Computed values

| Crystal | Symmetry | Method | Result |
|---|---|---|---|
| FrAs$_2$Se$_4$ | P-1, triclinic | r²SCAN+rVV10 | occupation n_4s per As atom 1.9; occupied As 4s band center relative to the valence band maximum -10.24 eV; occupation n_4p per As atom 2.8; occupation n_4p per Se atom 4.4; occupied Se 4p band center relative to the valence band maximum -2.32 eV |
| YMg11Au | C2/m | r2SCAN | mean Bader basin volume V$_{Bader}$ of Y 22.5 Å³; mean Bader basin volume V$_{Bader}$ of Mg 14.2 Å³; mean Bader basin volume V$_{Bader}$ of Au 70.2 Å³ |
| NiPt5Ga2 | Pbam | r2SCAN | occupation n_4p per Ga atom 2.2; occupied Ga 4p band centre relative to E$_F$ -4.88 eV |
| GaZr$_3$P | Cmcm, orthorhombic | r2SCAN | atomic volume 20.2 A^3/atom |
| BiInPd$_2$Ti$_2$ | I-42d, tetragonal | r2SCAN | C$_{11}$ 166 GPa; C$_{12}$ 96.2 GPa; C$_{13}$ 94.9 GPa; C$_{33}$ 161 GPa; C$_{44}$ 49.9 GPa; C$_{66}$ 49.0 GPa |
| Ru$_5$NbZr$_2$Si$_2$ | P4/mbm, tetragonal | r2SCAN | volume-specific absorption cross-section σ$_{abs}$/V of a small sphere in H₂O (400–700 nm) 7.4 μm²/μm³; volume-specific absorption cross-section σ$_{abs}$/V of a small sphere in H₂O (700–1350 nm) 2.7 μm²/μm³ |
| VTlO$_2$F$_2$ | P2$_1$/m, monoclinic | r2SCAN | CBM effective mass 2.30 m_e |
| Ni$_2$MgBiO$_6$ | R3, rhombohedral | r²SCAN+U | shear modulus 63.8 GPa; elastic modulus 169 GPa; Poisson's ratio (μ) 0.33; crystal density 6.90 g/cm^3; bulk modulus 161 GPa; A$_U$ 0.07 |
| Pd$_6$Ba$_2$SiB | R-3m, rhombohedral | r2SCAN | volume-specific absorption cross-section σ$_{abs}$/V of a small sphere in H₂O (400–700 nm) 20 μm²/μm³; volume-specific absorption cross-section σ$_{abs}$/V of a small sphere in H₂O (700–1350 nm) 8.7 μm²/μm³ |
| Pt$_3$Pd$_7$ | C2/m, monoclinic | r2SCAN | atomic volume 15.0 A^3/atom |
| Fe$_2$Mn$_3$O$_8$ | Pmn2$_1$, orthorhombic | r²SCAN+U shifted to the HSE06 gap | refractive index extrapolated to infinite wavelength 3.18; ion-clamped dielectric constant 10.1; real part of the complex refractive index at 589 nm 2.13; Δn (long-wavelength limit) 0.890; birefringence at 589 nm 0.894; E$_{onset}$ (direct absorption, α = 1/μm) 0.62 eV |
| C$_{24}$H$_{20}$FeN$_{10}$O$_2$ | P-1, triclinic | HSE06 | computed minimum direct band gap 1.91 eV |
| Rb2PuF6 | P-3m1 | HSE06 | computed energy band gap 3.96 eV |
| NdAu2Si2 | I4/mmm | r2SCAN | real part of the dielectric constant at a wavelength of 633 nm 3.7; imaginary part of the dielectric function at 633 nm 18 |
| GaAg$_3$Ba$_2$ | Imm2, orthorhombic | r2SCAN | bulk resistivity times mean free path along the axis where the product is largest 38.1 ×10⁻¹⁶ Ω m²; transport spin polarisation -22 % |
| C$_8$H$_{16}$Cl$_2$S$_2$Se | C2/c, monoclinic | r²SCAN+rVV10 | atomic volume 10.2 A^3/atom |